Calculations on ordered Cs1.5Rb1.5Au2I (space group C2/m) with r²SCAN yield a Γ-point frequency of the computational cell's topmost phonon branch of 96.83 1/cm and a mixing enthalpy with respect to Immm Cs3Au2I and Immm Rb3Au2I of 3.126 meV per atom.

With PBEsol, we obtain for ordered Zn0.25Cd0.75O (space group P-43m) a Γ-point frequency of the computational cell's topmost phonon branch of 496.4 1/cm and a mixing enthalpy with respect to F-43m ZnO and F-43m CdO of 11.55 meV per atom.

With CHGNet 0.3.0+D3(BJ) (machine-learned potential), we obtain for Nb2O5 (space group P21/m) a Γ-point frequency of the computational cell's topmost phonon branch of 915.5 1/cm.

Calculations on SnO2 (space group Pbca) with PBEsol yield a Γ-point frequency of the computational cell's topmost phonon branch of 707.8 1/cm.

Calculations on B2NAs (space group Pmn21) with HSE06 yield a Γ-point frequency of the computational cell's topmost phonon branch of 1013 1/cm.

Calculations on RbCuAg2TeSe (space group Cm) with HSE06 yield a Γ-point frequency of the computational cell's topmost phonon branch of 286.1 1/cm and a mixing enthalpy with respect to P3m1 RbCu3TeSe and P3m1 RbAg3TeSe of -4.291 meV per atom.

With r2SCAN+D3(BJ), we obtain for Li3TlI4 (space group Cmmm) a Γ-point frequency of the computational cell's topmost phonon branch of 246.4 1/cm.

Calculations on LaLu3S4TeSe (space group P1) with r²SCAN yield a Γ-point frequency of the computational cell's topmost phonon branch of 331.7 1/cm and a mixing enthalpy with respect to C2/m Lu4S4TeSe and C2/m La4S4TeSe of 23.34 meV per atom.

Calculations on InGaTe3 (space group Cmc21) with PET-OMat-S+D3(BJ) (machine-learned potential) yield a Γ-point frequency of the computational cell's topmost phonon branch of 218.9 1/cm.

Calculations on ScCo2CSi (space group Fmm2) with MACE-MPA-0 (machine-learned potential) yield a Γ-point frequency of the computational cell's topmost phonon branch of 475.4 1/cm.

With SevenNet-l3i5 (machine-learned potential), we obtain for VAu5 (space group P2/m) (+0.75% biaxial strain in the (001) plane) a Γ-point frequency of the computational cell's topmost phonon branch of 168.4 1/cm, a strain-induced change in total energy of 0.472 meV per atom and a mean in-plane normal stress in the tension-positive convention of 0.556 GPa.

With EAM (force field), we obtain for CoPdNi4 (space group P2/m) a Γ-point frequency of the computational cell's topmost phonon branch of 298.8 1/cm and a mixing enthalpy with respect to I4/mmm CoNi2 and I4/mmm PdNi2 of 10.11 meV per atom.